{"compound": "CoSi2 (cobalt disilicide)", "space_group": "Fm-3m", "system": "fluorite structure, [111] tension superimposed on a constant hydrostatic tension of 2 GPa, other stress components relaxed, stress and strain relative to the hydrostatic state", "method": "r2SCAN", "remark": "the structure may change to another form before the highest stress; past the first instability in r2SCAN", "lowest normal-mode frequency of a small supercell at tensile strain ε = 25% (centre-of-mass translations omitted, negative for an unstable mode) [THz]": -1.35, "lowest normal-mode frequency of a small supercell at tensile strain ε = 30% (centre-of-mass translations omitted, negative for an unstable mode) [THz]": -3.58}
{"compound": "amorphous SiO2 with 4.1 OH per nm²", "system": "reaction O-H* + SiH4 → O-SiH3* + H2 (first ligand exchange), 1.45 nm² cell", "method": "ωB97M-V//r2SCAN+rVV10 with a CCSD(T) cluster correction", "remark": "r2SCAN+rVV10 missed its lab check on barriers; one patch of a glass that a learned potential made", "forward reaction barrier from the adsorbed state [eV]": 1.87, "saddle-point energy relative to the separated reactants [eV]": 1.51, "backward barrier from the adsorbed products [eV]": 2.42, "overall energy barrier including desorption (largest rise from any state to a later one) [eV]": 1.87}